Calculated properties

MACE-MPA-0 (machine-learned potential) run on MgLaNi2In2 (P-3m1) finished: V/N = 21.0 A^3/atom
DFT-PBEsol run on BeFeSi (I4mm) finished: minimum optical phonon frequency ω_min at the Γ point (imaginary modes negative) = 332.5 cm^-1
DFT-r2SCAN run on Ba2In6Cd (P-3m1) finished: minimum optical phonon frequency ω_min at the Γ point (imaginary modes negative) = 43.43 cm^-1
DFT-PBEsol run on LaPdInGa2 (Imm2) finished: formation energy = -0.70 eV atom⁻¹
DFT-PBEsol run on Mo2CdC (R3m) finished: formation energy = -0.02 eV atom⁻¹
DFT-HSE06 run on Pb2YFe3O8 (P4/mmm) finished: magnetic moment = 1.07 μB/atom
r2SCAN-L run on La4ZrN5 (I4/m) finished: formation energy = -1.58 eV atom⁻¹
DFT-r2SCAN run on Na3CrH6 (C2/m) finished: V/N = 11.2 A^3/atom
DFT-HSE06 run on Rh2Al2Si (P-3m1), on the lattice of Co2Al2Si finished: theoretical VBM–CBM gap = 0.00 eV
PET-OMat-S (machine-learned potential) run on ScPd5In2 (I4/mmm) (remark: without LO-TO splitting) finished: highest Γ-point phonon frequency = 206 cm^-1
vdW-DF3-opt1 run on AuPbSeF (P4/nmm) finished: theoretical VBM–CBM gap = 0.45 eV
DFT-r2SCAN run on CdPbSeTe (P4/nmm) finished: density = 7.370 g cm⁻³, nearest-neighbor distance averaged over all atoms = 2.780 Å, lattice parameter a = 4.468 Å, c-axis length = 11.88 Å, ⟨d⟩ from the Pb site to its 6 NNs = 3.160 Å
r2SCAN+rVV10 run on C18H12N6NiS4 (P-1), at 4 GPa finished: theoretical Eg^dir = 1.175 eV
rVV10 run on C3H5N9 (P-1), +3% biaxial strain in the (001) plane, other dimensions held finished: theoretical VBM–CBM gap = 3.15 eV
DFT-r2SCAN run on Sr2IrPtGa4 (Amm2) finished: average DOS within approximately ±0.2 eV of the Fermi level = 0.414 states/eV per atom
LDA (VWN) run on FeRhPdMn (I-4m2), at 3 GPa finished: magnetic moment = 0.01 μB/atom
rVV10 run on CHCl3 (P63), at 3 GPa finished: V/N = 16.9 A^3/atom
DD-r2SCANH run on Ga3AlP2As2 (Fmm2), +0.5% biaxial strain in the (100) plane finished: theoretical Eg^dir = 2.132 eV
DFT-PBEsol run on Mn6Cu2In (Immm) (remark: not the ground state; doubtful) finished: Debye temperature derived from elastic moduli = 480.9 K
DFT-HSE06 run on RbTlSc2S4 (P-6m2) finished: theoretical VBM–CBM gap = 2.19 eV
DFT-PBEsol run on Cs2RuCl5Br (I4mm) finished: magnetic moment = 0.22 μB/atom
r2SCAN+D3(BJ)-ATM run on TiNb2Ru4Al (R-3m), -2% biaxial strain in the (0001) plane finished: theoretical VBM–CBM gap = 0.00 eV
WC run on Zr4C2AsO (R-3m) finished: theoretical VBM–CBM gap = 0.00 eV
SevenNet-0 (machine-learned potential) run on Fe2CoNi5 (Pmmm) finished: formation energy = -0.03 eV atom⁻¹